compound	symmetry	case	functional	atomic volume [Å³ per atom]
BaTa$_2$S$_6$ (barium tantalum sulfide)	C2/m, monoclinic	under biaxial strain of +1% in the (100) plane	HSE06	27.3